crystal	case	theory	remark	activation barrier (from the adsorbed state) [eV]	transition-state energy (relative to the separated reactants) [eV]	reverse barrier (from the adsorbed products) [eV]	overall barrier (largest rise from any state to a later one, desorption included) [eV]
SiO2(101) (α-cristobalite, 4.9 single silanols/nm²)	reaction O-SnCl3* + NH3 → O-SnCl2(NH2)* + HCl (co-reactant's ligand exchange; following O-H* + SnCl4 → O-SnCl3* + HCl; the grafted Sn is bonded to one O of the surface), 1.63 nm² cell	HSE06-D3(BJ)//r2SCAN+rVV10 with a ωB97M-V cluster correction	r2SCAN+rVV10 missed its lab check on barriers; a lower path may exist	1.50	0.22	0.09	1.84